HSE run on CuAu-I ordered InGaAs2 (space group P-4m2), H migration by the interstitial mechanism, an ordered alloy, path: the lowest for long-range travel along one line, charge +1 (remark: a rival form or path lies close; not checked against measurements) finished: migration volume (positive if pressure raises the barrier) = -9.0 Å³, slope of the migration barrier with tensile biaxial strain in the (001) plane = 88 meV/%, slope of the migration barrier with tensile strain under uniaxial stress along [100] of the tetragonal cell (minimum over orientations) = 8 meV/%, slope of the migration barrier with tensile strain under uniaxial stress along [100] of the tetragonal cell (maximum over orientations) = 78 meV/%
RPBE run on Cu(111) under 3% of biaxial tension finished: work function = 4.47 eV
HSE06 on r2SCAN+rVV10 geometries run on rs-GaN with 4.17 cation% Ca and 2.08 cation% Ta, zero pressure, one Ga45Ca2TaN48 SQS (remark: the same calculation in r2SCAN+rVV10 missed its lab check) finished: energy relative to the wurtzite phase = 832.4 meV per formula unit
DFT-LDA run on perovskite SrTiO3 with 1 Ca for Sr in 8 formula units, stress-free, space group P-4m2, pseudocubic axes a ≤ b ≤ c, single domain at 0 K and fixed strain (remark: the same calculation in r2SCAN+rVV10 missed its lab check; functionals disagree on whether it's polar; omits the quantum motion that keeps real SrTiO3 non-polar) finished: mean static permittivity = 780, static permittivity along a = 1000, static permittivity along b = 1000, static permittivity along c = 345
r²SCAN run on tetragonal rutile SnO2, vanadium on the Sn site finished: unpaired electrons (charge +1) = 0.0, unpaired electrons (charge 0) = 1, local moment on the V atom (charge 0, in its PAW sphere) = 1.01 μB
LAK on r2SCAN geometries run on amorphous In-Ga-Zn oxide (In:Ga:Zn = 3:1:2), O atom (bonded to 1 In, 1 Ga and 2 Zn; to 1 In and 2 Zn without the defect; 3.63 Å from the defect) at interstitial H (charge +1; as a hydroxyl; nearest metals In at 2.5 Å, Zn at 2.5 Å, Zn at 2.5 Å, Ga at 2.7 Å and Ga at 3.0 Å) (remark: such values missed their lab check; a learned potential made the glass) finished: quadrupole coupling C_Q of ¹⁷O = -3.20 MHz
a mean-field microkinetic model on optB88-vdW//rev-vdW-DF2 (worse than guessing on published processes) run on thermal ALD of CoAl on Al/Co-terminated CoAl(110) from Co(EtCp)2, then Al(CH3)3, doses: 10 Pa for 2 s then 100 Pa for 10 s, with 5 s purges (remark: this model missed its lab check; the model has no sink for the precursor's carbon, so any that stays limits growth; no growth of CoAl, with solid C favoured; that may be false, as this functional puts deposition too far uphill) finished: net Al growth per cycle (100 °C) = 0.00 atoms/nm², net Co growth per cycle (100 °C) = 0.00 atoms/nm², net Al growth per cycle (200 °C) = 0.00 atoms/nm², net Co growth per cycle (200 °C) = 0.00 atoms/nm², net Al growth per cycle (300 °C) = 0.00 atoms/nm², net Co growth per cycle (300 °C) = 0.00 atoms/nm²
r²SCAN run on TaC (space group Fm-3m), Ge migration by the interstitial mechanism finished: Bader charge of Ge (in the lowest state) = -0.66 e, magnetic moment of Ge (in the lowest state) = 0.0 μB, relaxation volume (in the lowest state) = 22.2 Å³, shortest Ge-C distance (in the lowest state) = 1.93 Å, shortest Ge-Ta distance (in the lowest state) = 2.46 Å
harmonic transition-state theory on r2SCAN+rVV10//rev-vdW-DF2 run on reaction Co(tmeda)Cl2* + Si* → Co(tmeda)Cl* + SiCl* on Co/Si-terminated CoSi(100) precovered with 14.1 Si per nm², 1.56 nm² cell, tmeda: tetramethylethylenediamine (remark: the same calculation in rev-vdW-DF2 missed its lab check on clean surfaces' barriers; the surface itself rearranges; an adsorbed state may be short-lived; the energy of spin polarization is rev-vdW-DF2's; the slab's lower magnetic state isn't used; may be too fast, as any rise to the separated fragments isn't counted) finished: log10 of the forward rate constant in s⁻¹ (200 °C, per site at unit coverages) = 5.9, log10 of the forward rate constant in s⁻¹ (300 °C, per site at unit coverages) = 7.3, log10 of the forward rate constant in s⁻¹ (400 °C, per site at unit coverages) = 8.2
r2SCAN on HSE06 geometries run on low quartz (SiO2), oxygen divacancy, charge -1, spin 1/2, about C2 symmetry, nucleus: O with 2 Si at 1.59 to 1.68 Å, 1.68 Å from the atom with the most spin, mean of 2 alike finished: quadrupole coupling eQVzz/h of ¹⁷O = -5.38 MHz, net spin on the atom (in its Voronoi cell) = 0.022 electrons
HSE run on monoclinic WO3 (tungsten oxide) (space group P21/c, no. 14), F in an interstitial position (remark: a lower state may be missing; the guest may have taken a host atom's site; a charge may not be stable; the host's gap is unsure; this method missed its lab check) finished: transition level above valence band (+3/+2) = 1.63 eV, transition level below conduction band (+3/+2) = 1.47 eV
HSE run on interstitial O in amorphous InGaZnO4 (cooled at 3 K/ps), mean over sites (remark: a learned potential made the glass; not checked against measurements, and a related check on crystals missed) finished: transition level above valence band (0/-2) = 1.66 eV
rev-vdW-DF2 run on SiH3SiH2 on Si-terminated C54-TiSi2(111) finished: shortest bond from adsorbate Si to surface Si = 2.31 Å, shortest bond from adsorbate Si to surface Ti = 2.87 Å, shortest bond from adsorbate H to surface Ti = 1.97 Å, longest Si-H bond length within the adsorbate = 1.58 Å, Si-Si bond length within the adsorbate = 2.35 Å
r2SCAN + Boltzmann transport with electron-phonon scattering run on silver subfluoride (Ag2F) (space group P-3m1) (remark: this method missed its lab check) finished: phonon-limited resistivity at 295 K (along a) = 10.7 μΩ cm, phonon-limited resistivity at 295 K (along c) = 76.5 μΩ cm, phonon-limited resistivity at 295 K (from the conductivity's mean over directions) = 15.0 μΩ cm, electron mean free path at 295 K, as ρλ over the phonon-limited resistivity = 15.0 nm
ωB97M-V//ωB97X-D3(BJ) run on the gas-phase addition WO2Cl2 + BCl3 → WO(BCl2O)Cl3 (remark: not checked against measurements) finished: reaction enthalpy at 298 K = -86.5 kJ/mol, Gibbs energy of reaction at 100 °C and 1 bar = -22.3 kJ/mol, Gibbs energy of reaction at 200 °C and 1 bar = -4.2 kJ/mol, Gibbs energy of reaction at 300 °C and 1 bar = 13.9 kJ/mol, Gibbs energy of reaction at 400 °C and 1 bar = 31.9 kJ/mol
RPBE run on single Cu adatom on Ta(110) with 0.25 ML W substituted into the top layer (remark: not checked against measurements; the added element's arrangement is assumed) finished: hopping diffusion barrier in the easiest direction = 0.434 eV